Simulation summary

Task: estimate the ωB97M-V//ωB97X-D3(BJ) result for the gas-phase dissociation MnCp(CO)2(NCMe)⁻ (in loosely held pieces) → Mn(CO)2(NCMe)⁻ + Cp (NCMe: acetonitrile) (remark: not checked against measurements; the double hybrid and the other functionals disagree; the ion may have a lower form; a ground state's spin is unsure; spin-contaminated).
Answer: 0 K dissociation energy 3.14 eV

Task: estimate the ωB97M-V//ωB97X-D3(BJ) result for the gas-phase dissociation Ti(NHtBu)(OMe)3⁺ → Ti(NHtBu)(OMe)2⁺ + OCH3 (remark: not checked against measurements).
Answer: 0 K dissociation energy 2.90 eV

Task: estimate the ωB97M-V//ωB97X-D3(BJ) result for the gas-phase Cl-loss channel [LaCl3(CO)]⁺ → [LaCl2(CO)]⁺ + Cl (remark: not checked against measurements).
Answer: 0 K dissociation energy 1.18 eV

Task: estimate the ωB97M-V//ωB97X-D3(BJ) result for the gas-phase dissociation Co(CO)2(NO)(py)⁺ → Co(CO)2(NO) + pyridine⁺ (py: pyridine) (remark: not checked against measurements; spin-contaminated).
Answer: 0 K dissociation energy 3.81 eV

Task: estimate the ωB97M-V//ωB97X-D3(BJ) result for the gas-phase dissociation PMe2(NEtMe)⁺ → PMe(NEtMe) + CH3⁺ (remark: not checked against measurements).
Answer: 0 K dissociation energy 5.61 eV

Q: What does ωB97M-V//ωB97X-D3(BJ) give for the gas-phase dissociation Ru(acac)2(cod)⁺ → Ru(acac)2⁺ + cod (acac: acetylacetonato, cod: 1,5-cyclooctadiene) (remark: not checked against measurements)?
A: The 0 K dissociation energy is 2.38 eV.

Q: What does ωB97M-V//ωB97X-D3(BJ) give for the gas-phase dissociation Ru(CO)3(NCMe)⁻ (rearranged) → Ru(CO)3⁻ + MeCN (NCMe: acetonitrile) (remark: not checked against measurements; the ion may have a lower form)?
A: The 0 K dissociation energy is 0.72 eV.

Task: estimate the ωB97M-V//ωB97X-D3(BJ) result for the gas-phase dissociation CoFCl(tmeda)⁺ → CoCl(tmeda)⁺ + F (tmeda: tetramethylethylenediamine) (remark: not checked against measurements).
Answer: 0 K dissociation energy 2.94 eV

Task: estimate the ωB97M-V//ωB97X-D3(BJ) result for the gas-phase dissociation BMe2(CH2SiMe3)⁺ → BMe2⁺ + CH2SiMe3 (remark: not checked against measurements).
Answer: 0 K dissociation energy 1.47 eV

Task: estimate the ωB97M-V//ωB97X-D3(BJ) result for the gas-phase dissociation NiCl2(NCMe)⁻ (in loosely held pieces) → NiCl(NCMe)⁻ (rearranged) + Cl (NCMe: acetonitrile) (remark: not checked against measurements; unsure, as CCSD(T) disagrees; the double hybrid and the other functionals disagree; the ion may have a lower form).
Answer: 0 K dissociation energy 4.41 eV

Q: What does ωB97M-V//ωB97X-D3(BJ) give for the gas-phase dissociation VCl3(OSiMe3)⁻ → VCl2(OSiMe3)⁻ + Cl (remark: not checked against measurements; far from the other functionals)?
A: The 0 K dissociation energy is 4.30 eV.

Q: What does ωB97M-V//ωB97X-D3(BJ) give for the gas-phase dissociation Nb(O)Et3⁻ → Nb(O)Et2⁻ (rearranged) + C2H5 (remark: not checked against measurements; a ground state's spin is unsure)?
A: The 0 K dissociation energy is 2.69 eV.